Simulation summary

HfZr3CN3 in Amm2 was studied in PET-MAD-S 1.6 (machine-learned potential), where its volume equals 12.3 Å³ per atom.

Within vdW-DF-cx, Na10In2Se3S5 in P1 is found to have a formation energy of -1.16 eV per atom.

HfTi2 in C2/m was studied in DFT (PBE), where its shortest distance between two atoms equals 2.865 Å.

VNbO4 in F222 was studied in DFT (PBEsol), where its magnetic moment equals 0.31 μB per atom.

A neutral Cu interstitial in Ag10SbPS8 in Cm (vs. pure elements, 40 atoms/cell) was studied in DFT (PBEsol), where its formation energy equals 0.82 eV.

Within DFT-LDA, the (11-20) face of CuPt-ordered Ga2AsSb in R3m (thickness t = 4.2 Å) is found to have an ionization energy of 5.23 eV.

S substituting for Te in C2As2Te in P-3m1 (substitution level 1/7) was studied in r2SCAN+D3(BJ), where its lattice constant a equals 3.135 Å, its lattice constant c equals 9.484 Å, its mean distance from the doped site to its 2 nearest neighbours equals 2.428 Å and its change in volume per atom equals -1.194 %.

Within DFT (PBEsol), orthorhombic NiGe is found to have a density of states within about 0.2 eV of the Fermi level of 0.289 states/eV per atom.